Computed values

- five-coordinate site of α-AlF<sub>3</sub>(01-12), ligand transfer F* + Zn(C2H5)2 → C2H5* + ZnF(C2H5), which hands C2H5 to a top Al atom (originally bonded to 5 F), 1.92 nm² cell: ωB97M-V//r²SCAN+rVV10 (remark: r2SCAN+rVV10 missed its lab check on barriers; a lower path may exist; the product has a lower form) largest cumulative energy rise from any state to a later one on the reaction and desorption pathway 3.02 eV
- N in-diffusion at Co/Si-terminated CoSi(100), the most weakly bound atom of an adsorbed layer of 5.1 N atoms/nm² (4 per cell), with the others left on the surface, from its most stable site on the surface to that up to 2.15 Å deep: RPBE on rescaled rev-vdW-DF2 geometries (remark: not checked against measurements; metastable, as a structure with two adatoms bonded lies lower; the saddle leads to a state with a displaced host atom) overall activation energy (no ZPE) 0.70 eV
- amorphous HfO<sub>2</sub> (6.7 F nm⁻²), ligand transfer F* + HI → I* + HF, which hands I to a top Hf atom (originally bonded to 5 F and 1 O), 1.19 nm² cell: r²SCAN+rVV10 (remark: this method missed its lab check on barriers; a more strongly bound state lies off this path; one patch of a glass that a learned potential made; the barrier may be largely the molecule's release from another site; the products lie above the transition state; the saddle covers only part of the step; the surface is metastable, as it has a lower form) largest cumulative energy rise from any state to a later one on the reaction and desorption pathway 0.89 eV
- (110) facet of MgF<sub>2</sub>, ligand transfer F* + BCl3 → Cl* + BFCl2, which hands Cl to a top Mg atom (originally bonded to 5 F; already with 1 Cl in place of as many F), 1.58 nm² cell: r²SCAN+rVV10 (remark: this method missed its lab check on barriers; a lower path may exist; the product has a lower form) largest cumulative energy rise from any state to a later one on the reaction and desorption pathway 1.54 eV
- inward diffusion of F at the Si/Ti-terminated C54-TiSi2(131) surface, axes a < b < c, the most weakly bound atom of an adsorbed layer of 5.4 F atoms/nm² (4 per cell), with the others left on the surface, from its most stable site on the surface to that up to 2.15 Å deep: r²SCAN+rVV10 on rescaled rev-vdW-DF2 geometries (remark: not checked against measurements; the saddle leads to a state with a displaced host atom) overall activation energy (no ZPE) 2.62 eV
- H-terminated Ge(111) (one H per surface Ge atom), etch step (*Ge)SiI3 + H(g) → *Ge• + SiHI3(g) (H• breaking the last Si-Ge back bond, from the Si side), 1.25 nm² cell: HSE06-D3(BJ)//r²SCAN+rVV10 (remark: this method missed its lab check on barriers; a lower path may exist; any barrier to the etchant's arrival is left out; for an etchant aimed at that atom, though a free one may go elsewhere; semilocal DFT tends to lower or remove radicals' barriers) max(E<sub>later</sub> − E<sub>earlier</sub>) over all pairs of states on the reaction pathway, desorption included 0.71 eV
- (10-14) facet of MgCl<sub>2</sub>, ligand transfer Cl* + Zn(C2H5)2 → C2H5* + ZnCl(C2H5), which hands C2H5 to a top Mg atom (originally bonded to 5 Cl), 1.56 nm² cell: ωB97M-V//r²SCAN+rVV10 (remark: r2SCAN+rVV10 missed its lab check on barriers; a lower path may exist; the product has a lower form; the saddle may be that of another motion) largest cumulative energy rise from any state to a later one on the reaction and desorption pathway 2.15 eV
- outward hopping of atomic H at the Cu(100) facet, the most weakly bound atom of an adsorbed layer of 10.2 H atoms/nm² (6 per cell), with the others left on the surface, from its most stable site up to 2.15 Å deep to that on the surface: r²SCAN+rVV10 on rescaled rev-vdW-DF2 geometries (remark: not checked against measurements; a host atom moved far off its site; metastable, as a structure with another adatom moved lies lower; the saddle leads to a state with another adatom moved) overall activation energy (no ZPE) 0.00 eV
- C diffusion into the Mo(111) surface, 1.9 C atoms/nm², from its most stable site on the surface to that up to 2.15 Å deep: rev-vdW-DF2 (remark: this method missed its lab check) overall activation energy (no ZPE) 2.29 eV, ΔE<sub>ZPE</sub> (transition state minus initial state) 0 eV, rate prefactor ν at 300 °C 5.5e+12 s⁻¹
- O out-diffusion at the Si/Ti-terminated Ti<sub>5</sub>Si<sub>3</sub>(0001) surface, the most weakly bound atom of an adsorbed layer of 10.4 O atoms/nm² (5 per cell), with the others left on the surface, from its most stable site up to 2.15 Å deep to that on the surface: r²SCAN+rVV10 on rescaled rev-vdW-DF2 geometries (remark: not checked against measurements; the slab may have a lower magnetic state; the saddle leads to a state with another adatom moved) overall activation energy (no ZPE) 2.60 eV
- mixed NH<sub>2</sub>- and H-terminated Si(100)-(2×1), one of each on every dimer, NH<sub>2</sub> all on one side of the dimer row, reaction N-H* + HfCl4 → N-HfCl3* + HCl (first ligand exchange), 1.18 nm² cell: rev-vdW-DF2//r²SCAN+rVV10 (remark: r2SCAN+rVV10 missed its lab check on barriers; a higher saddle may lie on the way; the path ends above the lowest product, and the step's own rise may be far lower) max(E<sub>j</sub> − E<sub>i</sub>) over all states i and later states j of the reaction path, including the desorbed state 2.06 eV
- α-cristobalite SiO2(101) with 4.9 single silanols per nm², etch step (*O)3SiF + HF(g) + H2O(g) → (*O)2SiF2 + *OH + H2O(g) (HF breaking the Si-O back bond, with H2O as the proton's relay; biaxially strained by +2%), 1.70 nm² cell: HSE06-D3(BJ)//r²SCAN+rVV10 (remark: r2SCAN+rVV10 missed its lab check on barriers; a better way to the gas may need less; a higher saddle may lie on the way; a lower path may exist) max(E<sub>later</sub> − E<sub>earlier</sub>) over all pairs of states on the reaction pathway, desorption included 1.32 eV
- inward diffusion of H on ferromagnetic Ni (100), 1.8 H atoms/nm², from its most stable site on the surface to that up to 2.15 Å deep: r²SCAN+rVV10 on rescaled rev-vdW-DF2 geometries (remark: the same calculation in rev-vdW-DF2 missed its lab check) overall activation energy (no ZPE) 1.20 eV
- (0001) facet of LaF<sub>3</sub>, ligand transfer F* + Ga(CH3)3 → CH3* + GaF(CH3)2, which hands CH3 to a top La atom (originally bonded to 9 F), 1.33 nm² cell: r²SCAN+rVV10 (remark: this method missed its lab check on barriers; a higher saddle may lie on the way; a lower path may exist; the ligand ends on another atom) largest cumulative energy rise from any state to a later one on the reaction and desorption pathway 2.71 eV
- inward diffusion of F at the Sc-terminated ScSi(010) surface, axes c < a < b, 1.7 F atoms/nm², from its most stable site on the surface to that up to 2.15 Å deep: r²SCAN+rVV10 on rescaled rev-vdW-DF2 geometries (remark: not checked against measurements; the saddle leads to a state with a displaced host atom) overall activation energy (no ZPE) 3.76 eV
- OH-terminated amorphous Ta<sub>2</sub>O<sub>5</sub> (4.7 OH/nm²), reaction O-H* + O-Hf(NMe2)3* → (O)2Hf(NMe2)2* + HNMe2 (later ligand exchange; following O-H* + Hf(NMe2)4 → O-Hf(NMe2)3* + HNMe2; the grafted Hf is bonded to one O and one OH of the surface), 1.27 nm² cell: r²SCAN+rVV10 (remark: this method missed its lab check on barriers; one patch of a glass that a learned potential made; the path ends above the lowest product, and the step's own rise may be far lower; the starting surface has a lower form) max(E<sub>j</sub> − E<sub>i</sub>) over all states i and later states j of the reaction path, including the desorbed state 1.82 eV